At the r²SCAN+rVV10 level, a surface O atom (bonded to Zn and Ga, and to Zr of the adsorbate; 0.5 Å below the adsorbate-free surface's top heavy atom) beside the adsorbed product of the step O-Zr(C5H5)(NMe2)2* + H2O → O-Zr(C5H5)(NMe2)(OH)* + HNMe2 (earlier: ZrCp(NMe2)3 binds at O-H and loses NMe2 as HNMe2) on amorphous InGaZnO4 with 6.9 OH per nm² (coverage 0.86 per nm²) (remark: one small patch, and a learned potential made the glass; the surface is metastable, as it has a lower form; the product may have lower forms) shows a bond length O-Zn of 1.89 Å, a bond length O-Ga of 1.94 Å and a bond length O-Zr (to the adsorbate) of 2.11 Å.

According to r²SCAN+rVV10, a surface O atom (bonded to 2 Zn, and to Si of the adsorbate; 0.2 Å above the adsorbate-free surface's top heavy atom) beside the adsorbed product of the step Si2Cl6 → SiCl3* + SiCl3* (SiCl3 = trichlorosilyl) on bare wurtzite ZnO(10$\bar{1}$0) surface (adsorbed at an areal density of 0.75/nm²) (remark: the product may have lower forms) has a bond length O-Zn of 2.03 Å and a bond length O-Si (to the adsorbate) of 1.59 Å.